formula  functional  X-ray absorption cross section at the first maximum of the chlorine K edge from the Bethe–Salpeter equation [Mb]
double perovskite Cs2NaTbCl6  the Bethe-Salpeter equation for an X-ray absorption spectrum (on r2SCAN's bands)  0.09